First-principles data

According to optB88-vdW//rev-vdW-DF2, CHOH adsorbed on Ru(0001) precovered with 0.6 cymene per nm² (1.59 nm² cell, cymene: p-cymene) (remark: the same calculation in rev-vdW-DF2 missed its lab check on clean surfaces; an adsorbed state may be short-lived) has a ΔE_form with CH₄, H₂O and H₂ gases as the energy reference of 1.29 eV.
According to HSE, O_i near the Al₂O₃/In₀.₅Ga₀.₅As(001) interface with As termination (0.4 Å into the In0.5Ga0.5As from interface 1, the upper As-terminated (001) face of In0.5Ga0.5As against Al2O3, bonded to 3 Al at charge 0, bonded to 3 Al at charge -2, Fermi level at the VBM of In0.5Ga0.5As, against O2 molecules) (remark: one site in one model; the defect moves or rebonds away from this site; not checked against measurements) has a defect formation energy E_f for q = 0 of -2.80 eV.
According to HSE, an O vacancy in amorphous Ga-Sn-Zn oxide (Ga:Sn:Zn = 1:2:4) (mean over 3 sites with 1 Ga + 1 Sn + 2 Zn around the O site, Fermi level at the conduction band minimum, against ½O2) (remark: a learned potential made the glass; not checked against measurements; some of its traps are shallow in r2SCAN, and may ionise in a larger cell) has an E^f (q = 0) of 3.58 eV.
According to r²SCAN, an extra hydrogen atom in an interstitial position near the boundary between HfO₂/SiO₂ and the (001) face of Si₀.₇₅Ge₀.₂₅ strained to match silicon (0.0 Å into the Si0.75Ge0.25 from interface 1, the upper (001) face of Si0.75Ge0.25 against SiO2, bonded to 1 Ge + 1 Si at charge +1, bonded to 1 Si at charge -1, Fermi level at the VBM of Si0.75Ge0.25, against H2 molecules) (remark: one site in one model; not checked against measurements) has a defect formation energy E_f for q = +1 of 0.64 eV, a defect formation energy E_f for q = 0 of 0.89 eV and a defect formation energy E_f for q = -1 of 1.36 eV.
According to optB88-vdW//rev-vdW-DF2, CH2 adsorbed on Si-terminated NiSi2(111) precovered with 5.2 CH3 per nm² (1.15 nm² cell) (remark: the same calculation in rev-vdW-DF2 missed its lab check on clean surfaces) has a formation energy with CH₄(g) and H₂(g) as reference states of 1.12 eV and an E_ads − E_ads(clean surface), positive if weaker of 0.07 eV.
According to optB88-vdW//rev-vdW-DF2, Ir(CF3C(O)CC(CF3)O)(CO)2 adsorbed on Ir(100) (remark: the same calculation in rev-vdW-DF2 missed its lab check) has an E_form (ref. Ir(s), CH₄(g), H₂O(g), HF(g), H₂(g)) of 10.39 eV.
At the optB88-vdW//rev-vdW-DF2 level, ZrCp adsorbed on Al-terminated D023-ZrAl3(110) (remark: the same calculation in rev-vdW-DF2 missed its lab check) shows a formation energy E_f with respect to solid zirconium and gaseous CH₄ and H₂ of 3.42 eV.
At the optB88-vdW//rev-vdW-DF2 level, adsorbed SiH₃ on tetragonal WSi₂(112) (Si termination, 12.9 O/nm² preadsorbed) (surface cell area 1.24 nm²) (remark: the same calculation in rev-vdW-DF2 missed its lab check on clean surfaces; the surface itself rearranges; may include a further rebuilding of the surface) shows a formation energy with SiH₄(g) and H₂(g) as reference states of -0.34 eV.
At the HISS level, an H interstitial defect near the Si₃N₄–GaN(11̄00) interface (5.8 Å into the GaN from interface 2, bonded to 1 Ga + 1 N at charge +1, bonded to 3 Ga at charge -1, Fermi level at the VBM of GaN, against H2 molecules) (remark: one site in one model; the H stays a proton, with its electrons on the stack's own atoms; not checked against measurements) shows a defect formation energy E_f for q = 0 of 2.96 eV.
At the r²SCAN level, N-on-O substitutional defect near the amorphous Al₂O₃/amorphous InGaZnO₄ heterointerface (5.2 Å into the amorphous Al2O3 from interface 2, at a site bonded to 3 Al, Fermi level at the VBM of amorphous InGaZnO4, against N2 molecules and O2 molecules) (remark: one site in one model; includes a wider rearrangement of the stack; not converged with the cell's size; not checked against measurements) shows a defect formation energy E_f for q = +2 of 3.31 eV and a defect formation energy E_f for q = +1 of 4.53 eV.
At the r²SCAN level, a neutral Ir vacancy in IrAl in Pm-3m (remark: not checked against measurements; the ideal crystal is unstable in this method) shows a formation energy relative to bulk Ir of 0.61 eV.
At the HSE level, interstitial O near the interface of nitrided SiO2 on Si(110) (9.4 Å into the Si from interface 2, bonded to 2 Si at charge 0, Fermi level at the VBM of Si, against O2 molecules) (remark: one site in one model; not checked against measurements) shows a defect formation energy E_f for q = 0 of -2.73 eV.
At the HSE level, N_O in amorphous In-Zn oxide (In:Zn = 1:2) (O site with Zn, In, In, Zn neighbours at 1.94, 2.17, 2.17, 2.32 Å in the undoped host, at E_F = CBM, vs ½N₂ and ½O₂) (remark: a learned potential made the glass; not checked against measurements, and a related check on crystals missed; a single hole may be bound too weakly; one site in one model) shows an E^f (q = 0) of 4.68 eV.
According to HISS, Hf-on-Ga substitutional defect near the amorphous HfO₂/amorphous InGaZnO₄ heterointerface (2.2 Å into the amorphous InGaZnO4 from interface 1, at a site bonded to 5 O, Fermi level at the VBM of amorphous InGaZnO4, against hcp Hf and α-Ga) (remark: one site in one model; a hybrid's energy for a metal is a doubtful reference; not checked against measurements) has a defect formation energy E_f for q = +1 of -7.99 eV.
At the HSE level, Cl_O in amorphous Ga-Zn oxide (Ga:Zn = 1:2) (mean across sites, E_F at CBM, reservoirs ½Cl₂ and ½O₂) (remark: a learned potential made the glass; not checked against measurements) shows an E^f (q = +1) of 1.94 eV.
According to optB88-vdW//rev-vdW-DF2, CH₃CH₂CH₂CH adsorbate on Al/Cu-terminated θ-phase CuAl₂(101) (remark: the same calculation in rev-vdW-DF2 missed its lab check) has a formation energy with CH₄(g) and H₂(g) as reference states of 2.80 eV.